DFT results

The (100) surface of TiRuO4 in Cmmm (6.4 Å film) was studied in PBEsol, where its mean nearest-neighbor separation equals 1.873 Å, its extent of the slab's atomic coordinates along the surface normal equals 5.890 Å and its minimum interatomic distance equals 1.828 Å.